We ran PBEsol ΔSCF on r²SCAN+rVV10 geometries on an N atom (bonded to 3 H, and to Ru of the surface) of intact adsorbed NH3 on Ru(0001), with a quarter layer of O in hcp hollows (2×2) (coverage 0.99 per nm²) and found that its N 1s binding energy (referenced to the Fermi level, calibrated to one measured line) is 400.06 eV.

We ran r²SCAN ΔSCF on r²SCAN+rVV10 geometries on an N atom (in C9H17N2Zr; bonded to 2 C and Zr; one of 2 alike) of the adsorbed product of the step O-H* + ZrCp(NMe2)3 → O-Zr(C5H5)(NMe2)2* + HNMe2 on hydroxylated α-Al2O3(0001) surface with 15.3 bridging OH groups per nm² (coverage = 0.73/nm2) (remark: its lab check passed, but had no case like this; the product may have lower forms) and found that its BE(N 1s) relative to E_vac of the surface prior to adsorption (single-line experimental calibration) is 401.20 eV.

When a surface N atom (bonded to 3 Si; 1.2 Å below the surface's top heavy atom; one of 3 alike) of β-Si3N4(0001) with 6.0 NH2 and 6.0 NH per nm² is calculated with HSE06 ΔSCF on r²SCAN+rVV10 geometries (remark: its lab check passed, but had no case like this), the N 1s ionization potential (IP, relative to vacuum, aligned to one experimental line) is 400.61 eV and the N 1s BE shift from the substrate signal is 0.17 eV.

We ran HSE06 ΔSCF on r²SCAN+rVV10 geometries on an N atom (bonded to N) of intact adsorbed N2O on OH-terminated m-HfO2(-111) (terminal OH: 2.3 nm⁻², bridging OH: 2.3 nm⁻²) (coverage = 0.76/nm2) (remark: its lab check passed, but had no case like this; less sure, as electrons probably drifted into a level that the hole pulls down) and found that its BE(N 1s) relative to E_vac of the surface prior to adsorption (single-line experimental calibration) is 407.65 eV.

We ran HSE06 ΔSCF on r²SCAN+rVV10 geometries on an N atom (in C4H13N2Si; bonded to 2 C and Si; accepting an H bond from O) of the adsorbed product of the step O-H* + SiH(NMe2)3 → O-SiH(NMe2)2* + HNMe2 on SiO2(101) (α-cristobalite, single SiOH: 4.9 nm⁻²) (coverage = 0.61/nm2) (remark: its lab check passed, but had no case like this; the product may have lower forms) and found that its BE(N 1s) relative to E_vac of the surface prior to adsorption (single-line experimental calibration) is 404.55 eV.

We ran r²SCAN ΔSCF on r²SCAN+rVV10 geometries on an N atom (bonded to O and Co, and to 2 Ru and Al of the surface) of intact adsorbed Co(CO)3(NO) on pristine RuAl (110) facet (coverage = 1.00/nm2) (remark: its lab check passed, but had no case like this; at best metastable, as a reacted form is lower) and found that its N 1s binding energy (referenced to the Fermi level, calibrated to one measured line) is 399.47 eV.

We ran RPBE ΔSCF on r²SCAN+rVV10 geometries on an N atom (bonded to 2 N) of gaseous benzotriazole (isolated molecular species) and found that its N 1s ionization potential (IP, relative to vacuum, aligned to one experimental line) is 406.00 eV and its N 1s binding energy shift relative to N bonded to 3 H in gas-phase NH3 is 0.48 eV.

When a surface N atom (bonded to 2 H and Al; accepting 3 H bonds from N, donating 2 H bonds to N; level with the surface's top heavy atom; one of 9 alike) of AlN(0001), with NH2 on three in four of the top Al atoms and NH3 on the rest is calculated with PBEsol ΔSCF on r²SCAN+rVV10 geometries (remark: its lab check passed, but had no case like this; the slab has an unscreened polarization field), the N 1s ionization potential (IP, relative to vacuum, aligned to one experimental line) is 401.56 eV.